Calculations on a C interstitial (C(i)) in low quartz (silica) (charge state 0) with r2SCAN meta-GGA yield a Bader charge of O (mean over 2 atoms 3.2 Å from the defect's centre) of -1.61 e, a Bader charge of Si (one atom 3.2 Å from the defect's centre) of 3.23 e, a Bader charge of O (one atom 3.3 Å from the defect's centre) of -1.61 e, a Bader charge of O (one atom 3.4 Å from the defect's centre) of -1.62 e, a Bader charge of Si (one atom 3.6 Å from the defect's centre) of 3.23 e and a Bader charge of O (one atom 4.8 Å from the defect's centre) of -1.61 e.
With r²SCAN on r²SCAN+rVV10 geometries, we obtain for a surface O atom (bonded to 2 Hf, and to C of the adsorbate; 0.9 Å below the adsorbate-free surface's top heavy atom) beside intact adsorbed MeCHO on monoclinic HfO2(-111) hydroxylated to 2.3 bridged and 2.3 terminal OH groups/nm² (θ = 0.76 nm⁻²) (remark: a bond of the surface opens) a Bader charge of O (ground state) of -1.24 e and a Bader charge of O (with the core hole, counting its charge) of -0.75 e.
With r2SCAN meta-GGA, we obtain for C on Al's site next to Zn on Al's site in α-Al2O3 (space group R-3c) (charge 0, atom: O with 1 C at 1.28 Å, 1 Zn at 2.06 Å and 1 Al at 2.20 Å, 1.3 Å from the defect) a Bader charge of O (ground state) of -1.34 e and a change in the Bader charge of O (from the perfect crystal) of 0.34 e.